Simulation summary

When In₂GaNSb₂ (space group P-4m2) is calculated with r²SCAN+rVV10+SOC, the D(E) averaged from about 0.4 eV below to about 0.4 eV above EF is 0.214 states/eV per atom. When TiCoGe₂Si₂ (space group R3m) is calculated with r2SCAN, the D(E) averaged from about 0.2 eV below to about 0.2 eV above EF is 0.319 states/eV per atom, the Drude plasma energy ħω_p averaged over directions is 3.769 eV, the ωp (basal plane) is 3.667 eV, the c-axis Drude plasma frequency is 3.966 eV, the product of resistivity and electron mean free path, averaged over directions is 18.44 10⁻¹⁶ Ω m² and the product of resistivity and electron mean free path in the ab plane is 19.14 10⁻¹⁶ Ω m². When Ta₄InGeN₂ (space group P-6m2) is calculated with MS-B86bl (remark: doubtful: it includes the strain energy of another functional's geometry), the E_f is -0.40 eV per atom. When Al₃PBi₂ (space group P3m1) is calculated with PBEsol, the E_f is -0.01 eV per atom. We ran HSE06 on B5As2Sb3 (space group Imm2) and found that its computed min. direct gap is 1.368 eV. When LaPb₂ (space group I4₁/amd) is calculated with LDA (remark: without LO-TO splitting), the highest optical phonon frequency at Γ is 128 cm⁻¹. When wurtzite BeO (biaxially strained by +1% in the (10-10) plane) is calculated with HSE06+BSE, the binding energy E_bind of the lowest momentum-direct exciton is 0.650 eV, the photon energy of the first optically allowed exciton resonance is 8.742 eV and the n at 589 nm including e–h interaction is 1.793. Measurements on unstrained BeO (hexagonal, P63mc) find a refractive index of 1.72 (at 589 nm). Measurements on unstrained BeO (wurtzite, P63mc) find an exciton binding energy of 175 meV. We ran mTASK on ordered Ge₀.₂Si₀.₈ (space group Imma) and found that its computed min. direct gap is 1.200 eV. We ran PET-OMat-S (machine-learned potential) on MgZnGa (space group P63/mmc) and found that its frequency of the lowest Γ-point optical mode (negative values denote imaginary frequencies) is -45.73 cm⁻¹. When LaInSe₂ (space group Pmn2₁) is calculated with optB88-vdW, the computed Eg is 1.29 eV. We ran HSE06+D3 on AuS (space group C2/m) (biaxially strained by -0.75% in the (100) plane) and found that its maximum distance from Au to its first-shell neighbors is 2.349 Å and its lattice strain Δd/d0 of the (100) planes is 0.970 %. When In4AlAs5 (space group Imm2) is calculated with HSE06, the computed Eg is 0.79 eV. When CdAl₄P₄Te (space group R3m) (uniaxial strain ∥ [11-20]: -2%) is calculated with r2SCAN (remark: without LO-TO splitting), the highest optical phonon frequency at Γ is 456 cm⁻¹. We ran r²SCAN+rVV10 on ordered In₀.₈Ga₀.₂Sb (space group Imm2) (remark: doubtful: the gap is so narrow that the bands may be crossed or inverted) and found that its computed min. direct gap is 0.015 eV. Experimentally, In0.8Ga0.2Sb (alloy, F-43m) has a band gap of 0.23 eV (polycrystal, 300 K, electrical and optical). We ran r2SCAN on NaSr2CsCl6 (space group R3) (on the lattice of NaSr2TlCl6) (remark: without LO-TO splitting) and found that its highest optical phonon frequency at Γ is 258 cm⁻¹. When Ta₂V₃Mo (space group R-3m) is calculated with PBEsol, the product of resistivity and electron mean free path in the ab plane is 21.48 10⁻¹⁶ Ω m², the ρ0λ along c is 16.44 10⁻¹⁶ Ω m², the Poisson's ratio (Voigt–Reuss–Hill average) is 0.338, the longitudinal wave velocity of the polycrystalline aggregate is 5.463 km/s, the polycrystalline shear wave velocity is 2.702 km/s and the Debye temperature derived from elastic moduli is 365.1 K.